DFT results

Q: What does rev-vdW-DF2 give for Hf(cyclo[CCHCHCHCH])(CH3)2Cp adsorbed on Hf/N-terminated HfN(100)?
A: The shortest interfacial Hf–N bond, adsorbate Hf to surface N is 2.19 Å, the minimum Hf-Hf bond length between adsorbate and surface is 3.19 Å, the shortest interfacial C–Hf bond, adsorbate C to surface Hf is 2.35 Å, the maximum Hf-C bond length within the adsorbate is 2.59 Å, the internal Hf-H bond length of the adsorbate is 2.34 Å and the r_max(C–C), adsorbate-internal bonds is 1.46 Å.

Task: estimate the rev-vdW-DF2 result for HfI4 on a distorted clean cubic TaN(100) surface (molecular adsorption, coverage 0.65 nm⁻²) (remark: distant slab atoms move, so it may depend on the cell's size; the thin slab distorts; the surface is metastable, as it has a lower form).
Answer: closest bonding distance of adsorbate Hf to surface N 2.02 Å